Formula, Space group, System, Functional, Remark, top zone-centre optical mode [cm-1]
O5P2, Fdd2, -, r2SCAN meta-GGA, without LO-TO splitting, 1363
Zn4SSeTe2, Cm, "+3% uniaxial strain along [010], other dimensions held", PET-OMat-S (machine-learned potential), without LO-TO splitting, 268
iridarsenite (IrAs2), P21/c, -, PET-OMAD-S (machine-learned potential), without LO-TO splitting, 312
As2Cd, I4122, -1.6% uniaxial strain along [001], r2SCAN meta-GGA, without LO-TO splitting, 256
layered LiNbO2, -, +1% uniaxial strain along [11-20], DFT (PBEsol), without LO-TO splitting, 700
Sc2Pb, P63/mmc, -, r2SCAN meta-GGA, without LO-TO splitting, 219
ordered TiTaSi0.25Ge0.75, Amm2, -1.2% biaxial strain in the (100) plane, r2SCAN meta-GGA, without LO-TO splitting, 384
Rb4BeP2, R-3m, -, r2SCAN meta-GGA, without LO-TO splitting, 864
D019 Ir3Mo, -, -0.75% biaxial strain in the (0001) plane, HSE06 hybrid DFT, without LO-TO splitting, 219
BeCdSSe, Pmn21, +1.6% biaxial strain in the (001) plane, DFT (PBEsol), without LO-TO splitting, 551
Co2Mn, Fd-3m, -, SevenNet-0 (machine-learned potential), without LO-TO splitting, 393
half-Heusler PdSbY, -, -, PET-MAD-S 1.6+D3(BJ) (machine-learned potential), without LO-TO splitting, 176